DFT results

Calculations on the (111) surface of Zr2Ir6B (space group Fm-3m) (18.6 Å film) with MACE-MPA-0 (machine-learned potential) yield a surface energy of 2.36 J m⁻².
With hybrid DFT (HSE06), we obtain for a (101̄0)-oriented surface of ZrNiAl-type SnPdLa (thickness t = 19.7 Å) a work function Φ of 2.68 eV.